Computed values

- regular O atom (as a self-trapping site) near the interface of amorphous HfO2 on amorphous SiO2, 0.6 Å from interface 2 in a-HfO₂, coordinated by 1 Hf and 1 Si: DFT (r2SCAN) (remark: one site in one model; shallow levels aren't counted) equilibrium charge state over the entire bandgap of amorphous HfO₂ 0.00 e
- 4H-carborundum (space group #186), Tc_Si, 4H polytype, charge 0, spin 1/2, on the quasi-cubic site of Si, about C1 symmetry, nucleus: Si with 4 C at 1.87 to 1.89 Å, 3.12 Å from the atom with the most spin: hybrid DFT (HSE06) (remark: the isotropic part lacks core polarization) Si-29 contact hyperfine constant -36.2 MHz, anisotropic ²⁹Si hyperfine constant b (A∥ = a + 2b) -3.07 MHz
- LiNbO3 (space group R3c), cleavage on the (10-10) plane, LiNbO3-type structure, cut between atomic planes 1.13 Å apart, with O outermost on both sides: r2SCAN+rVV10 on r2SCAN geometries (remark: not checked against measurements; a lower magnetic state may have been missed; a lower structure may be missing; may depend on the slab's thickness) work of cleavage into two relaxed (1×1) surfaces 2.81 J/m^2
- wurtzite gallium mononitride, Rhᵢ, charge 0, spin 1/2, about C1 symmetry, nucleus: Ga with 3 N at 1.87 to 2.23 Å and 1 Rh at 2.21 Å, 2.21 Å from the atom with the most spin: DD-PBE0 on HSE06 geometries ⁶⁹Ga quadrupole coupling constant 77.4 MHz, ∫(ρ↑ − ρ↓) dV over the atom's Voronoi cell 0.005 electrons
- CO₂ adsorbed on bare bixbyite-structured Y₂O₃(111), molecularly adsorbed at 0.52 per nm²: r2SCAN+rVV10 binding energy to the surface (negative if bound) -1.71 eV
- amorphous In-Zn-O with In:Zn = 1:3, H atom (of a hydroxyl; nearest O at 0.982 and 1.98 Å; its O has Zn at 2.07 Å (which has 5 O), Zn at 2.17 Å (4 O), In at 2.21 Å (5 O)) at interstitial H (charge -1; as a hydroxyl; nearest metals In at 2.4 Å, In at 2.5 Å, Zn at 2.6 Å, Zn at 2.8 Å and In at 3.0 Å): LAK on r2SCAN geometries (remark: such values missed their lab check, which had only other elements; a learned potential made the glass; it may ionize in a larger cell; metals trap two of the electrons, and in HSE06 such forms are almost never as stable as charge +1) ²H C_Q 0.245 MHz, asymmetry parameter of the nuclear quadrupole interaction 0.11
- amorphous In-Zn oxide (In:Zn = 5:1), In atom (neighbours O at 2.05, 2.07, 2.09, 2.24 and 2.47 Å; nearest metal In at 3.13 Å), defect-free, quenched sample 7: r2SCAN ΔSCF (remark: not checked against measurements; a learned potential made the glass) XPS chemical shift ΔEb of the In 3d level relative to its mean in the defect-free film 0.28 eV
- fluorinated bixbyite In2O3(111), with 3.4 F per nm², ligand transfer F* + Si(CH3)3(NMe2) → NMe2* + SiF(CH3)3, which hands NMe2 to a top In atom (originally bonded to 3 O and 3 F), 1.78 nm² cell: r2SCAN+rVV10 (remark: the reagent may bind far more strongly at the surface's O) ZPE correction to the activation energy from the adsorbed state -0.01 eV, ΔZPE of adsorption before reaction 0 eV
- O diffusion into the stepped Ru(101̄5) surface, 14.8 O/nm² (15/cell), weakest-bound adatom, surface → subsurface (≤ 2.15 Å deep), most stable site of each, rest on the surface: r2SCAN+rVV10 on rescaled rev-vdW-DF2 geometries (remark: not checked against measurements; the highest saddle may be that of a move along the surface) overall activation barrier Ea (not ZPE-corrected) 2.39 eV
- diamond (carbon), (Ge_C + B_C) complex, q = 0, S = 1/2, approximately C_3v symmetry: DD-PBE0 on HSE06 geometries total spin population on the B atoms 0.28 electrons, total spin population on the C atoms 0.53 electrons, total spin population on the Ge atoms 0.18 electrons
- one Pd atom adsorbed on θ-TaN(0001) with NH occupying every site of the next N layer: transition-state theory on RPBE with rev-vdW-DF2's prefactor (remark: the same calculation in r2SCAN+rVV10 missed its lab check on barriers; an idealized termination; only a scale, as the barrier is under 3 kT) rate constant k_hop(25 °C) per path, easiest direction 3.4e+11 s⁻¹, rate constant k_hop(100 °C) per path, easiest direction 4.4e+11 s⁻¹, rate constant k_hop(250 °C) per path, easiest direction 6e+11 s⁻¹, rate constant k_hop(400 °C) per path, easiest direction 7.1e+11 s⁻¹
- Ge(100)(2×1) with two Br atoms per dimer (one on each Ge), etch step (*Ge)2(*GeBr)GeBr + HCl(g) → (*Ge)2GeBrCl + *GeHBr (HCl breaking the Ge-Ge dimer bond), 1.28 nm² slab model: transition-state theory on HSE06-D3(BJ)//r2SCAN+rVV10 (remark: r2SCAN+rVV10 missed its lab check on barriers) log base 10 of the number of barrier crossings per second per open site from the gas at 25 °C and 1 Torr -26.4, log base 10 of the number of barrier crossings per second per open site from the gas at 250 °C and 1 Torr -13.8, log base 10 of the number of barrier crossings per second per open site from the gas at 600 °C and 1 Torr -6.9, log10 k (k in s⁻¹, reaction from the adsorbed state, 25 °C) -20.6, log10 k (k in s⁻¹, reaction from the adsorbed state, 250 °C) -6.9
- gaseous Cr(OAc)3, name: tris(acetato)chromium: ωB97M-V//ωB97X-D3(BJ) cation energy change on optimisation from the neutral molecule's geometry -0.70 eV
- m-hafnium(IV) oxide, (W_Hf + Sr_Hf) complex, charge -2, spin 1, about C1 symmetry, nucleus: W with 7 O at 1.95 to 2.24 Å, part of the defect and with the most spin: DD-PBE0 on HSE06 geometries ∫(ρ↑ − ρ↓) dV over the atom's Voronoi cell 1.473 electrons
- reactant complex of the gas-phase protolysis ScCp2Cl + HCOOH → Sc(HCOO)CpCl + CpH, S = 0: r2SCAN-D4//ωB97X-D3(BJ) (remark: not checked against measurements) 298 K enthalpy referenced to the isolated reactants -114.8 kJ mol⁻¹
- HfAl₂O₅ in non-crystalline form, reaction Al-O + H2 → Al-H + H-O of one molecule with one Al-O bond, attack on the Al of an AlO4 unit at one 1.8 Å bond chosen for a low saddle point, leaving O shared by 3 Al at 120° and 131° to that bond: r2SCAN+rVV10 (remark: a learned potential made the glass; other bonds change too; rough, as the saddle's unstable mode wasn't resolved; includes a lasting rearrangement of the glass) zero-point vibrational energy (ZPVE) correction to the saddle-point energy relative to the free molecule and the gas-free glass 0.15 eV